Computed values

Compound	System	Functional	Remark	ΔE‡ from the separately adsorbed reactants [eV]
reaction Ru(cymene)* + O* → Ru(cyclo[C(C(CH3)2)CHCHC(CH3)CHCH])* + OH* on Ru(0001)	cymene: p-cymene	r²SCAN+rVV10//rev-vdW-DF2	the same calculation in rev-vdW-DF2 missed its lab check; the barrier may be too low, as DFT didn't follow the whole path	1.57